DFT results

r2SCAN meta-GGA predicts that N on O's site near the interface of SiO2 on the polar faces of 4H-SiC (0.9 Å into the amorphous SiO2 from interface 1, the Si face, (0001), of 4H-SiC against SiO2, at a site bonded to 2 Si) (remark: one site in one model; one charge is only metastable; its rebonding leaves an atom further out short of a bond; the same calculation in HSE06 missed its lab check) has a (+1/0) charge transition level above the VBM of 4H-SiC of -0.56 eV.